[RPBE//rev-vdW-DF2] the reaction CH3C(CH3)O* → CH3CCH3* + O* on Si-terminated C54-TiSi2(111): activation energy (E_a) relative to the adsorbed reactant state = 0.60 eV, TS energy vs. gas-phase reactant = 0.49 eV
[RPBE//rev-vdW-DF2] the reaction Ru(OH)* → RuO* + H* on Ru(10-15): activation energy (E_a) relative to the adsorbed reactant state = 0.88 eV
[r2SCAN+rVV10//rev-vdW-DF2] loss of one H atom from adsorbed CH2CH to the Mo(321) surface, leaving C2H2* and H* (remark: the same calculation in rev-vdW-DF2 missed its lab check): activation energy (E_a) relative to the adsorbed reactant state = 0.27 eV
[optB88-vdW//rev-vdW-DF2] loss of one H atom from adsorbed CH3CH2CH2CH2 to the Rh(111) surface, leaving CH3CH2CHCH2* and H* (remark: the same calculation in rev-vdW-DF2 missed its lab check): activation energy (E_a) relative to the adsorbed reactant state = 0.49 eV
[RPBE//rev-vdW-DF2] the reaction CH3C(CH)OH* → CH2C(CH)OH* + H* on Cu(111): activation energy (E_a) relative to the adsorbed reactant state = 1.65 eV
[optB88-vdW//rev-vdW-DF2] SiO* → O* + Si* on Si-terminated tetragonal MoSi2(112) (remark: the same calculation in rev-vdW-DF2 missed its lab check; the surface itself rearranges): activation energy (E_a) relative to the adsorbed reactant state = 0.76 eV
[RPBE//rev-vdW-DF2] decomposition of N2* to 2 N* on Si-terminated NbSi2(10-12): activation energy (E_a) relative to the adsorbed reactant state = 1.04 eV, TS energy vs. gas-phase reactant = 1.00 eV
[r2SCAN+rVV10//rev-vdW-DF2] Ta(NH)I2* dissociation to TaNI2* + H* over ε-TaN(10-11) with N termination (remark: the same calculation in rev-vdW-DF2 missed its lab check): activation energy (E_a) relative to the adsorbed reactant state = 1.08 eV
[rev-vdW-DF2] SiH3F* -> SiH3* + F* on IrSi(011) with Si termination, in the b < a < c setting (remark: this method missed its lab check; it probably has a faster way to split): activation energy (E_a) relative to the adsorbed reactant state = 0.40 eV, TS energy vs. gas-phase reactant = 0.11 eV
[optB88-vdW//rev-vdW-DF2] breakdown of Ir(CH2CHCH2)(CO) already adsorbed on iridium (211) into Ir(CO)* and CH2CHCH2* (remark: the same calculation in rev-vdW-DF2 missed its lab check): activation energy (E_a) relative to the adsorbed reactant state = 0.14 eV
[optB88-vdW//rev-vdW-DF2] the reaction AlCl2I* → AlClI* + Cl* on Al/Ni-terminated NiAl(110) (remark: the same calculation in rev-vdW-DF2 missed its lab check; a pose with a barely broken bond is lower): activation energy (E_a) relative to the adsorbed reactant state = 0.47 eV
[r2SCAN+rVV10//rev-vdW-DF2] loss of one H atom from adsorbed CHNC to the Co(0001) surface, leaving CNC* and H* (remark: the same calculation in rev-vdW-DF2 missed its lab check): activation energy (E_a) relative to the adsorbed reactant state = 0.88 eV
[r2SCAN+rVV10//rev-vdW-DF2] *SiH2Cl → *SiHCl + *H on Mo5Si3(110) (Si-terminated) (remark: the same calculation in rev-vdW-DF2 missed its lab check): activation energy (E_a) relative to the adsorbed reactant state = 0.80 eV
[r2SCAN+rVV10//rev-vdW-DF2] *CH3NC(CH2)NCH3 → *CH3NC(CH2)NCH2 + *H on NiSi2(111) (Si-terminated) (remark: the same calculation in rev-vdW-DF2 missed its lab check; the barrier may be too low, as DFT didn't follow the whole path): activation energy (E_a) relative to the adsorbed reactant state = 1.20 eV
[optB88-vdW//rev-vdW-DF2] loss of one F atom from adsorbed AlF3 to the W(110) surface, leaving AlF2* and F* (remark: the same calculation in rev-vdW-DF2 missed its lab check): activation energy (E_a) relative to the adsorbed reactant state = 0.62 eV, TS energy vs. gas-phase reactant = -1.38 eV
[RPBE//rev-vdW-DF2] reaction acac* → CH3C(CH)O* + CH3CO* on Ni/Si-terminated NiSi(111), acac: acetylacetonate (remark: the barrier may be too low, as DFT didn't follow the whole path): activation energy (E_a) relative to the adsorbed reactant state = 0.60 eV